Calculated properties

Formula	Space group	Case	Method	Total net spin on indium atoms [electrons]	Total net spin on magnesium atoms [electrons]	Total net spin on oxygen atoms [electrons]
bixbyite indium oxide	Ia-3, cubic	nearest-neighbor Mg(In)–V(In) pair, charge 0, spin 1, on the In site with 6 O at a mean 2.18 Å and the In site with 6 O at a mean 2.19 Å, about C1 symmetry	HSE06	0.00	0.00	2.00